compound	system	method	remark	co-adsorption energy of both molecules before reaction (negative if bound) [eV]	reaction energy (from the separated reactants to the separated products) [eV]	reaction energy (from the separated reactants to the separated products, at the best site found) [eV]	reaction energy (from the separated reactants to the adsorbed products, before desorption) [eV]	desorption energy of both gaseous products [eV]
α-cristobalite SiO2(101) with 4.9 single Si-OH groups per nm²	reaction O-H* + SiMe3(OMe) + H2O → O-SiMe3* + MeOH + H2O (first ligand exchange), 1.63 nm² cell	r2SCAN+rVV10	not checked against measurements	-1.57	-0.37	-0.45	-1.56	1.19